r2SCAN gives HfIr5Ga2 (I4/mmm) a ΔE vs. competing phases of 12 meV per atom and an electronic density of states at the Fermi level N(EF) of 0.35 per eV per atom.
r2SCAN gives Ge5Te2S8 (I-4) a ΔE vs. competing phases of 29 meV per atom.
r2SCAN gives Hf₂Os₄SnSi (P4/mmm, tetragonal) a ΔE vs. competing phases of 135 meV per atom.
r2SCAN gives ScCoGa₅ (P4/mmm, tetragonal) a ΔE vs. competing phases of -22 meV per atom and an electronic density of states at the Fermi level N(EF) of 0.29 per eV per atom.
r2SCAN gives La₂GaN₂ (P2₁/m, monoclinic) a ΔE vs. competing phases of 49 meV per atom and an electronic density of states at the Fermi level N(EF) of 0.14 per eV per atom.
r2SCAN predicts that molybdenum digermanide (MoGe₂) (P6₂22, hexagonal) has a ΔE vs. competing phases of 66 meV per atom and an electronic density of states at the Fermi level N(EF) of 0.17 per eV per atom.
r2SCAN+rVV10 gives NaGaO2 (Pnma) a ΔE vs. competing phases of 28 meV per atom.
r2SCAN predicts that Pd7Sc2Nb12Mo8Se8S32 (R3m) has a ΔE vs. competing phases of 61 meV per atom and an electronic density of states at the Fermi level N(EF) of 0.27 per eV per atom.
r2SCAN+rVV10 predicts that HgMo2Te4 (P-3m1) (remark: with spin-orbit coupling) has a ΔE vs. competing phases of 31 meV per atom.
r2SCANh gives Mg₁₅BeSnSi₁₅As₂₄P₈ (P1, triclinic) a ΔE vs. competing phases of 25 meV per atom.
r2SCAN predicts that Li12Al13O26 (R-3) has a ΔE vs. competing phases of 37 meV per atom and an electronic density of states at the Fermi level N(EF) of 0.22 per eV per atom.
r2SCAN gives RbW₃₀Mo₁₂Bi₄ (P4/mmm, tetragonal) a ΔE vs. competing phases of 53 meV per atom and an electronic density of states at the Fermi level N(EF) of 0.39 per eV per atom.
r2SCAN+rVV10 predicts that Gd₂IrTe (P2₁/m, monoclinic) (remark: with spin-orbit coupling) has a ΔE vs. competing phases of 32 meV per atom.
r2SCAN+rVV10 gives CdSnAs2 (P2/m) a ΔE vs. competing phases of 72 meV per atom.
r2SCAN gives lithium fluoride (LiF) (Pnma, orthorhombic) a ΔE vs. competing phases of 70 meV per atom.
r2SCAN gives Sr₃(BO₃)P (P6₃/mmc, hexagonal) a ΔE vs. competing phases of -44 meV per atom.